{"compound": "monoclinic Rh₃LaO₆", "space_group": "C2/m, no. 12", "system": "temperature: 300", "method": "HSE06 hybrid DFT", "lattice thermal conductivity along c at 300 K by the Boltzmann equation in HSE06 [W/(m K)]": 10.73}
{"compound": "AgAsS", "space_group": "Pnma", "method": "r2SCAN meta-GGA", "bulk modulus [GPa]": 53}
{"compound": "Ga₂ZnO₄ spinel", "method": "r2SCAN meta-GGA", "bulk modulus [GPa]": 198, "lab value": "bulk modulus 233 GPa (spinel)"}
{"compound": "cubic IrPTe", "space_group": "P2₁3, no. 198", "system": "temperature: 300", "method": "r2SCAN meta-GGA", "lattice thermal conductivity along c at 300 K by the Boltzmann equation in r2SCAN [W/(m K)]": 36.31, "rise in the lattice thermal conductivity in r2SCAN at 300 K with one isotope of each element [%]": 7.6}